First-principles data

Q: What does PBEsol give for the (100) facet of Ag$_2$YbSi$_2$ in I4/mmm, No. 139 (6.2 Å film)?
A: The theoretical band gap E$_g$ is 0.00 eV.

Q: What does HSE06 give for the (100) facet of IrLaCa$_2$ in Pnma, No. 62 (7.5 Å film)?
A: The theoretical band gap E$_g$ is 0.00 eV.

Q: What does HSE06 give for the (100) facet of CdLiPSe$_4$ in I$\bar{4}$, No. 82 (9.3 Å film)?
A: The theoretical band gap E$_g$ is 2.97 eV.

Q: What does HSE06 give for the (100) facet of Cr$_5$W$_4$ in I4/mmm, No. 139 (8.9 Å film)?
A: The theoretical band gap E$_g$ is 0.00 eV.

Task: estimate the AM05 result for GaIn$_4$As$_2$Sb$_3$ in I$\bar{4}$m2, No. 119.
Answer: theoretical band gap E$_g$ 0.00 eV

Q: What does PBEsol give for the (10-10) surface of TlAlMo2O8 in P-3m1 (4.8 Å film)?
A: The theoretical band gap E$_g$ is 0.00 eV.

Q: What does PBEsol give for the (001) facet of SnY$_2$Te$_4$ in C2/m, No. 12 (6.8 Å film)?
A: The theoretical band gap E$_g$ is 0.00 eV.

Task: estimate the HSE06 result for the (10$\bar{1}$0) facet of RhNaS$_2$ in P$\bar{3}$m1, No. 164 (9.3 Å film).
Answer: theoretical band gap E$_g$ 1.15 eV

Q: What does PBEsol give for ZrTiFe4Zn40 in F-43m?
A: The theoretical band gap E$_g$ is 0.00 eV.

Q: What does HSE06 give for the (311) surface of BaB6 in Pm-3m (5.1 Å film)?
A: The theoretical band gap E$_g$ is 0.38 eV.

Q: What does HSE06 give for the (100) facet of Al$_2$Ni$_3$ in Fdd2, No. 43 (6.3 Å film)?
A: The theoretical band gap E$_g$ is 0.00 eV.

Task: estimate the r2SCAN result for BiY$_4$Mg$_3$ in R$\bar{3}$m, No. 166.
Answer: theoretical band gap E$_g$ 0.00 eV

Q: What does HISS give for SrSiV$_2$O$_8$ in P$\bar{3}$, No. 147?
A: The theoretical band gap E$_g$ is 5.20 eV.

Task: estimate the HSE06 result for the (110) facet of In$_5$Ag in P4/mmm, No. 123 (4.6 Å film).
Answer: theoretical band gap E$_g$ 0.00 eV

Task: estimate the HSE06 result for the (010) facet of TiY$_5$N$_6$ in C2/m, No. 12 (10.1 Å film).
Answer: theoretical band gap E$_g$ 0.00 eV

Q: What does HSE12s give for PdCs$_2$S$_2$ in Immm, No. 71?
A: The theoretical band gap E$_g$ is 2.38 eV.

Task: estimate the HSE06 result for the (110) facet of FeSi$_2$ in P4/mmm, No. 123 (5.7 Å film).
Answer: theoretical band gap E$_g$ 0.00 eV
Experiment gives bulk FeSi2 (β, Cmce) a band gap of 0.87 eV (pseudo-direct, approximate).

Q: What does HSE06 give for In$_3$Mg$_2$Ca$_3$ in Immm, No. 71?
A: The theoretical band gap E$_g$ is 0.00 eV.

Q: What does r2SCAN give for the (110) facet of RhRuCa$_2$O$_6$ in C2/m, No. 12 (8.9 Å film)?
A: The theoretical band gap E$_g$ is 0.00 eV.

Q: What does HSE06 give for the (10$\bar{1}$1) facet of Mg$_2$BaP$_2$O$_8$ in P$\bar{3}$, No. 147 (4.0 Å film)?
A: The theoretical band gap E$_g$ is 5.74 eV.

Task: estimate the HSEsol result for SnZn$_2$S$_4$ in P$\bar{4}$2m, No. 111.
Answer: theoretical band gap E$_g$ 2.29 eV

Task: estimate the r2SCAN result for the (100) facet of RhLaMgGe$_2$ in I$\bar{4}$m2, No. 119 (6.2 Å film).
Answer: theoretical band gap E$_g$ 0.00 eV

Q: What does r2SCAN give for the (010) surface of VPd5 in Cmmm (5.7 Å film)?
A: The theoretical band gap E$_g$ is 0.00 eV.

Q: What does PBEsol give for a (110) film of MgAg2Cu (about 11 Å thick, with Cd for the outermost Ag)?
A: The theoretical band gap E$_g$ is 0.00 eV.

Task: estimate the HISS result for the (10-10) surface of W2Co3Ni3 in R32 (9.7 Å film).
Answer: theoretical band gap E$_g$ 0.00 eV

Q: What does optB86b-vdW give for the (001) facet of RhIr$_2$ in Immm, No. 71 (12.1 Å film)?
A: The theoretical band gap E$_g$ is 0.00 eV.

Q: What does HSE06 give for the (110) facet of Nb$_3$SiN in Cmcm, No. 63 (9.4 Å film)?
A: The theoretical band gap E$_g$ is 0.00 eV.

Q: What does r2SCAN give for the (10-10) surface of La4Au2Ag3 in P-3m1 (8.8 Å film)?
A: The theoretical band gap E$_g$ is 0.00 eV.

Task: estimate the PBEsol+D3(BJ) result for the (100) facet of SnMgK$_2$Te$_4$ in I$\bar{4}$2m, No. 121 (17.1 Å film).
Answer: theoretical band gap E$_g$ 1.19 eV

Task: estimate the r2SCAN result for a (10-10) film of SmCd2 (about 9 Å thick, with In for the outermost Cd).
Answer: theoretical band gap E$_g$ 0.00 eV

Task: estimate the PBEsol+SOC result for the (100) facet of InPt$_2$U$_2$ in P4/mbm, No. 127 (3.8 Å film) (remark: not the ground state).
Answer: theoretical band gap E$_g$ 0.00 eV
As measured, bulk InPt2U2 (U3Si2 type, P4/mbm) has a band gap of 0 eV (a metal, no gap).

Task: estimate the PBEsol result for the (100) facet of Pt$_4$BaSi$_4$ in I4/m, No. 87 (8.4 Å film).
Answer: theoretical band gap E$_g$ 0.00 eV